strontium zinc nitride (SrZn2N2) (P-3m1) was studied in LDA, where its hole effective mass (harmonic mean over directions) equals 0.178 m_0.
Within RPBE, ordered Mg0.5Zn0.5O (R-3m) (-1% biaxial strain in the (0001) plane) is found to have a hole effective mass (harmonic mean over directions) of 1.227 m_0, a strain energy of 1.990 meV per atom and a mean biaxial stress (tension positive) of -3.388 GPa.
Within r²SCAN+rVV10, manganese cadmium sulfide (MnCd2S3) (I-4m2) (remark: doubtful) is found to have a hole effective mass (harmonic mean over directions) of 1.681 m_0.
Mg2SiO4 (Fd-3m) (+1.8% shear strain between [001] and [110]) was studied in PBEsol (remark: doubtful), where its hole effective mass (harmonic mean over directions) equals 2.432 m_0.
ordered BeI1.25Br0.75 (P1) (-1% biaxial strain in the (001) plane) was studied in r²SCAN+D3(BJ), where its hole effective mass (harmonic mean over directions) equals 2.682 m_0, its strain energy equals 0.383 meV per atom and its mean biaxial stress (tension positive) equals -0.171 GPa.
scandium indium aluminum nitride (ScInAlN3) (P-3m1) (P-3m1 order with 17% unlike pairs) was studied in r2SCAN, where its hole effective mass (harmonic mean over directions) equals 0.626 m_0 and its ΔE relative to the P-3m1 ordered structure (33% unlike pairs) equals -6.277 meV per atom.
Within revTPSS, BaSrTiSnO6 (P4mm) (remark: doubtful) is found to have a hole effective mass (harmonic mean over directions) of 1.221 m_0.
SnSi6C7 (R3m) (+1% biaxial strain in the (0001) plane) was studied in GFN1-xTB (tight binding), where its hole effective mass (harmonic mean over directions) equals 1.075 m_0.